DFT results

Formula & Symmetry & System & Method & Result & lab value \\
\hline
Sc7NbW12O48 & P1 & - & HSE06 & calculated direct band gap 1.14 eV & - \\
Sr2CuZn2 & C2/m & - & r2SCAN+rVV10 & shear modulus G 15 GPa; elastic modulus 38 GPa & - \\
orthorhombic MgNiGe (magnesium nickel germanide) & Pnma & - & r2SCAN & formation energy -0.36 eV atom⁻¹ & - \\
MgCdZn2Se4 & I-42m & - & r2SCAN+rVV10 & elongation of the Wulff polyhedron 1; Wulff shape flatness 1.02; fractional area of the dominant set of symmetry-equivalent faces on the Wulff polyhedron 64 %; average surface energy of the equilibrium crystal shape 0.55 J/m²; 5 nm particle formation energy -0.831 eV atom⁻¹; Wulff shape sphericity Ψ 0.911 & - \\
monoclinic gadolinium triiodide (GdI$_{3}$) & C2/m & - & r2SCAN+rVV10 & formation energy -1.59 eV atom⁻¹ & GdI3 (hexagonal, R-3): formation enthalpy = -594.1 kJ/mol (298 K) \\
orthorhombic CdAlSbTe & Pmn2$_{1}$ & - & HSE06 & calculated direct band gap 1.83 eV; calculated band gap with SOC 1.61 eV & - \\
orthorhombic CeIr$_{3}$Si$_{2}$ (cerium iridium silicide) & Imma & - & r2SCAN & elongation of the Wulff polyhedron 1.01; Wulff shape flatness 1.08; average surface energy of the equilibrium crystal shape 1.84 J/m²; 5 nm particle formation energy -0.784 eV atom⁻¹; Wulff shape sphericity Ψ 0.94 & - \\
Zn2TiO4 & P4322 & interstitial O & r2SCAN, against HSE06's band edges & donor ionization energy 3.18 eV; acceptor ionization energy 2.57 eV; ionisation energy of the defect's deepest level with respect to the closer band edge 1.59 eV & - \\
orthorhombic intermetallic La$_{4}$Ru & Pnma & - & r2SCAN+rVV10 & compression modulus 29 GPa & - \\
orthorhombic silicon nitride imide (Si$_{2}$N$_{3}$H) & Cmc2$_{1}$ & - & r2SCAN+rVV10 & magnetic moment per atom 0.00 μB per atom & - \\
tetragonal Ta$_{2}$Te (tantalum telluride) & P4/nmm & - & LDA & volume 20.6 Å^3/atom & - \\
triclinic Ba$_{7}$CdAs$_{16}$S$_{32}$ & P1 & - & HSEsol & volume 25.9 Å^3/atom & - \\
orthorhombic perovskite potassium metaniobate(100) slab & - & - & r2SCAN+rVV10 & VBM depth below vacuum 4.88 eV & - \\
Sr3Ga2O6 & P21 & - & an optimally tuned hybrid with spin-orbit coupling & calculated electronic band gap 5.92 eV & - \\
hexagonal Nd$_{3}$TiSb$_{5}$ (neodymium titanium antimonide) & P6$_{3}$/mcm & (10$\bar{1}$0) surface & r2SCAN & workfunction 3.52 eV & - \\
hexagonal dipotassium disulfide (K$_{2}$S$_{2}$) & P$\bar{6}$2m & - & r2SCAN+rVV10 & volume 29.8 Å^3/atom & - \\